Computed values

crystal  symmetry  system  method  remark  result
Zr₄P₂Se₃S  Pm  -0.75% [100] uniaxial strain  HSE06+D3(BJ)  doubtful  density of electronic states g(E) within roughly 0.2 eV on either side of the Fermi level 0.263 states/eV per atom
CaLaRu₂Sn₂  P4mm  (001) plane strained biaxially by +4.5%  rev-vdW-DF2  -  density of electronic states g(E) within roughly 0.2 eV on either side of the Fermi level 0.627 states/eV per atom; E_strain 48.92 meV atom⁻¹; mean in-plane stress σ∥ (positive = tensile) 6.610 GPa